Calculated properties

SrPtAs(11-20) surface (P6<sub>3</sub>/mmc), 4.3 Å thick film by DFT (r2SCAN) -> vacuum work function 3.59 eV
nickel monosilicide(100) surface (Pmmn), 10.4 Å thick film by DFT (PBEsol) -> vacuum work function 4.76 eV; vs experimental value: NiSi (Pnma): work function 4.7 eV
TiGeSi(010) surface (Fdd2), 8.6 Å thick film by DFT (PBEsol) -> vacuum work function 3.97 eV
B11 TiCu(001) surface, 11.7 Å thick film by DFT-LDA -> vacuum work function 4.31 eV
BaAl<sub>4</sub>, slab model of the (100) surface, approximately 9 Å thick, with Pb on the outermost Al sites by r²SCAN+D3(BJ) -> vacuum work function 3.46 eV
MnFePBr (Pmm2), 2D slab, thickness of 2 layers by DFT-LDA (remark: doubtful) -> vacuum work function 5.28 eV
Au<sub>2</sub>Cu(0001) surface (P-3m1), 19.8 Å thick film by PW91 -> vacuum work function 4.65 eV
AuAlGa(110) surface (F-43m), 10.6 Å thick film by DFT (PBEsol) -> vacuum work function 4.59 eV
hexagonal molybdenum monophosphide(11-20) surface, 6.5 Å thick film by DFT (PBE) -> vacuum work function 4.55 eV
3R-NbS2 (R3m), sheet, 3 layers by PBE+D3(BJ) -> vacuum work function 6.13 eV
RuCuAl<sub>4</sub>(100) surface (I422), 12.0 Å thick film by DFT (PBE) -> vacuum work function 4.13 eV
HfTiSe<sub>2</sub>Te<sub>2</sub> (Pm), 2D slab, 1L nanosheet by rev-vdW-DF2 (remark: doubtful) -> vacuum work function 5.10 eV